Computed values

## amorphous Ga-Zn oxide (Ga:Zn = 5:1), O atom (bonded to 2 Ga and 1 Zn; 3.94 Å from the defect) at interstitial H (charge -1; as H on metal; nearest metals Ga at 1.7 Å, Ga at 1.9 Å, Ga at 2.7 Å, Ga at 3.3 Å and Ga at 3.4 Å)
HSE06 on r2SCAN geometries results
remark: such values missed their lab check; a learned potential made the glass; usually not the lowest form at this charge; the sign means little, as η is near 1
quadrupole coupling C_Q of ¹⁷O: 4.47 MHz

## amorphous 10:1:1 indium-gallium-zinc oxide, O atom (bonded to 3 In; to 4 In without the defect; 2.92 Å from the defect) at interstitial H (charge +1; as a hydroxyl; nearest metals In at 2.8 Å, In at 2.9 Å, In at 2.9 Å, In at 3.0 Å and In at 3.0 Å)
DFT (r2SCAN) results
remark: such values missed their lab check; a learned potential made the glass; includes a lasting rearrangement of the glass
quadrupole coupling C_Q of ¹⁷O: 5.29 MHz
field-gradient asymmetry η: 0.44